DFT results

At the HSE06 hybrid DFT level, the point defect Mn_Si in diamond cubic Si [No. 227] (charge 0, spin 3/2, about C3v symmetry, nucleus: Si with 3 Si at 2.33 to 2.36 Å and 1 Mn at 2.48 Å, 2.48 Å from the atom with the most spin, mean of 3 alike) (remark: may be spin-contaminated; the isotropic part lacks core polarization) shows an isotropic ²⁹Si hyperfine coupling a of 46.4 MHz and an axial ²⁹Si hyperfine coupling b (A∥ = a + 2b) of 9.84 MHz.